Calculated properties

Calculations on a free-standing rock-salt (Fm-3m) MgO(100) slab with 8 cation layers (in-plane cell optimized, areas taken as A0 (as cut), no surface passivation) with r2SCAN+rVV10 (remark: not checked against measurements) yield a vertical distance from cation layer 1 to cation layer 2, counted from the surface and averaged over the upper and lower faces of 2.086 Å, a vertical distance from cation layer 2 to cation layer 3, counted from the surface and averaged over the upper and lower faces of 2.110 Å, a vertical distance from cation layer 3 to cation layer 4, counted from the surface and averaged over the upper and lower faces of 2.104 Å and a vertical distance from cation layer 4 to cation layer 5, counted from the surface and averaged over the upper and lower faces of 2.106 Å.